Formula  Symmetry  Case  Theory  Remark  Result
trigonal Y₃As₂Bi(101̄0) slab  P3̄m1  film thickness 10.7 Å  GGA-PBEsol  -  theoretical band gap 0.00 eV
rhombohedral Ni₃Au₂In₂(0001) slab  R3̄m  film thickness 6.7 Å  PBEsol+DMFT  -  largest lasting moment of a d shell in the paramagnet 0.218 μB; largest instantaneous moment of a d shell 0.981 μB; mass enhancement of the quasiparticles 1.399
K2PuCl6  C2/m  (001) surface, 12.0 Å film  r²SCAN  doubtful: the cells may be in different spin or electronic states, so their differences needn't come from the stated change  largest spin moment on one atom 4.100 μB
cubic TiCr₂  Fd3̄m  substitutional Na impurity at the Cr site, on 1 of 16 sublattice sites  HSE  -  density of states within about 0.4 eV of the Fermi level 0.607 states/eV per atom
hexagonal Lu₅Tl₃  P6₃/mcm  neutral O at an interstitial site, periodic cell with 32 atoms  HSE03  -  density of states within about 0.4 eV of the Fermi level 0.656 states/eV per atom
tetragonal YMnPt₆  P4/mmm  neutral Mn-site vacancy, 32-atom supercell, elemental reference states  HSE  doubtful: it includes the strain energy of another functional's geometry  formation energy 3.13 eV
trigonal diplatinum silicide (Pt₂Si)  P31m  substitutional Sn impurity at the Pt site (11-fold site), on 1 of 18 sublattice sites  GGA-PBEsol  -  lattice constant a 6.495 Å; lattice constant c 3.642 Å; change in volume per atom 2.483 %
orthorhombic MnCo₂(010) slab  Cmcm  film thickness 12.7 Å  GGA-PBEsol  -  surface energy 3.45 J/m²